Calculated properties

crystal	symmetry	case	functional	remark	result
alpha-quartz GeO₂	P3₁21, #152	germanium vacancy, charge state 0	DFT (r2SCAN)	such values missed their lab check	initial-state chemical shift of the oxygen 1s binding energy, referenced to the perfect host, for the atom with the 3rd highest value among 3 distinct kinds located 3.3 Å from the centre of the defect -0.38 eV; initial-state O 1s core-level binding energy shift relative to the pristine crystal for an atom 3.3 Å from the defect center (2nd highest value among 3 inequivalent site types at that distance) -0.26 eV; initial-state ΔEB(O 1s), defective minus perfect crystal, for a single atom 3.3 Å from the defect centre (highest signed value of 3 site types there) 0.07 eV; O 1s core-electron binding energy shift ΔCEBE referenced to defect-free bulk (initial-state model, mean of 2 atoms at a distance of 3.4 Å from the defect centre) -0.09 eV; Ge 2p XPS binding energy shift from the pristine host (initial-state approximation, one atom 3.4 Å away from the defect center) 0.12 eV; O 1s XPS binding energy shift from the pristine host (initial-state approximation, one atom 3.5 Å away from the defect center) 0.02 eV
amorphous In-Ga-Zn oxide (In:Ga:Zn = 2:2:1)	-	O atom (neighbours Ga at 1.92 Å (which has 5 O), Zn at 2.03 Å (5 O), In at 2.14 Å (6 O), In at 2.28 Å (6 O)), defect-free, quenched sample 1, 1 eV broadening, energy scale calibrated to ZnO's measured peak	r²SCAN with half a core hole	not checked against measurements; a learned potential made the glass	cross section at the 1st of 3 maxima in the O K-edge NEXAFS spectrum 0.86 Mb; oxygen K-edge photoabsorption cross section at peak 2 of 3 0.68 Mb; peak absorption cross section σ_peak at the oxygen K edge (3rd peak out of 3) 1.03 Mb
Ti-doped Σ13 (510)[001] symmetric tilt GB in fcc Cu	-	substitutional solute on the Cu site, 3.07 atoms nm⁻²	r²SCAN + Landauer transport	this method missed its lab check on pure metals' clean boundaries; may not be converged	additional specific resistance due to the solute 0.219 fΩ m²; RA product 0.331 fΩ m²; mean electron reflectance 27.2 %; ballistic Landauer conductance per unit area 0.8224 ×10¹⁵ S/m²
formation of the CO⁺/RuCl₂(CO)₂⁻ ion pair in electron collisions with free RuCl₂(CO)₃ molecules	-	-	r²SCAN-D4//ωB97X-D3(BJ)	not checked against measurements	thermodynamic threshold energy at 0 K 12.14 eV
In₂O₃:F (Ia-3, 4.17% of O sites, [F] = 1.9×10²¹ cm⁻³)	-	periodic charge-neutral doping, pristine r2SCAN lattice constants, SOC not included	LAK on r²SCAN geometries	not checked against measurements	free-electron count per dopant 1
amorphous In-Ga-Zn-O (In:Ga:Zn = 2:1:2)	-	In atom (neighbours O at 2.05, 2.13, 2.20 and 2.23 Å; nearest metal Zn at 2.82 Å; 2.13 Å from the defect) with the most spin in its sphere at an O vacancy holding one H (charge 0; as H on metal; the missing O was bonded to 2 In and 1 Zn; nearest metals Zn at 1.8 Å, In at 2.1 Å, In at 2.4 Å, Zn at 2.9 Å and Ga at 3.6 Å)	LAK on r²SCAN geometries	not checked against measurements; a learned potential made the glass; the isotropic part lacks core polarization; this form is never the stable one in HSE06	A_iso(¹¹⁵In) 2978 MHz; principal hyperfine parameter Aii of ¹¹⁵In (smallest in magnitude) 2879 MHz; ¹¹⁵In HFCC (intermediate-magnitude principal component) 2887 MHz; ¹¹⁵In HFCC (largest-magnitude principal component) 3168 MHz
single gas-phase pair of neutral H and Cl atoms	-	lowest electronic state found, unrestricted calculation	scalar-relativistic r²SCAN	-	expectation value of the total spin-squared operator S² at r = 0.05 Å 0.00; expectation value of the total spin-squared operator S² at r = 0.07 Å 0.00; expectation value of the total spin-squared operator S² at r = 0.1 Å 0.00; expectation value of the total spin-squared operator S² at r = 0.125 Å 0.00; expectation value of the total spin-squared operator S² at r = 0.15 Å 0.00; expectation value of the total spin-squared operator S² at r = 0.2 Å 0.00
gas-phase reaction of Co(CO)₃ with Si₂H₆ giving the oxidative-addition product Co(SiH₃)₂(CO)₃	-	-	ωB97X-D3(BJ)	the bond is only partly broken in the product	ΔrS(298 K, 1 bar) -162.9 J/(mol K); ΣZPE(products) − ΣZPE(reactants) 10.0 kJ mol⁻¹
low-density amorphous structure of InGaZnO₄ at 5.53 grams per cubic centimetre	-	Zn atom (bonded to 4 O; 3.51 Å from the defect) at an O vacancy (charge +2; the missing O was bonded to 3 In and 1 Zn; nearest metals In at 2.2 Å, In at 2.4 Å, In at 2.8 Å, In at 3.3 Å and Zn at 3.5 Å)	LAK on r²SCAN geometries	such values missed their lab check; a learned potential made the glass; includes a lasting rearrangement of the glass	C_Q(⁶⁷Zn) 30.3 MHz
scission of CH₂CHCH₂* into CH₂CCH₂* and H* on the (011) face of IrSi terminated by Si (axes b < a < c)	-	-	rev-vdW-DF2	not checked against measurements	energy change of the surface reaction, each species adsorbed on its own 0.58 eV
reaction Rh(EtCp)(CO)2* → Rh(EtCp)(CO)* + CO* on Rh(111)	-	-	optB88-vdW//rev-vdW-DF2	this method puts whole depositions too far uphill	energy change of the surface reaction, each species adsorbed on its own -0.49 eV
amorphous In-Ga-Zn-O (In:Ga:Zn = 5:1:6)	-	O atom (bonded to 1 In, 1 Ga and 1 Zn; 3.23 Å from the defect) at interstitial H (charge -1; as H on metal; nearest metals Ga at 1.6 Å, Ga at 2.4 Å, Zn at 2.4 Å, Zn at 2.9 Å and In at 3.2 Å)	DFT (r2SCAN)	such values missed their lab check; a learned potential made the glass; usually not the lowest form at this charge	nuclear quadrupole coupling constant C_Q of ¹⁷O 5.00 MHz; quadrupolar asymmetry 0.14
pristine (010) facet of Pnma NiSi (smallest lattice constant b)	-	N atom (bonded to 3 C and Al) of intact adsorbed AlH3(NMe3), 0.89 nm⁻² coverage	r²SCAN ΔSCF on r²SCAN+rVV10 geometries	its lab check passed, but had no case like this; the thin slab distorts; the surface is metastable, as it has a lower form; at best metastable, as a reacted form is lower; the hole is probably overscreened in this small cell	binding energy of the N 1s photoemission line (zero at the Fermi level, calibrated using one measured line) 402.12 eV
ZrPtGe	Pnma	r2SCAN structure, axes b < a < c	r²SCAN+SOC	its Fermi surface is small, so slight doping could change this greatly	ballistic-limit conductance per cross-sectional area, current crossing the (111) plane 0.0407 ×10¹⁵ S/m²
*SiHN(C(CH₃)(NCH₃))(CH₃) → *Me-amd + *SiH over Ru(101̄5)	-	Me-amd: N,N'-dimethylacetamidinate	r²SCAN+rVV10//rev-vdW-DF2	not checked against measurements	energy change of the surface reaction, each species adsorbed on its own -0.73 eV
polar orthorhombic HfO₂	Pca2₁, #29	hydrogen interstitial defect paired with a hydrogen interstitial defect, charge 0, C1 symmetry, local vibrational mode: the 2nd highest of 4, a rattling of H2 mixed with its rotation, which is far from harmonic	DFT (r2SCAN)	-	isotope shift of the harmonic frequency on replacing both H atoms of the defect with D -341.7 cm-1; H/D wavenumber ratio in the harmonic approximation on deuteration of both of the defect's hydrogen atoms 1.388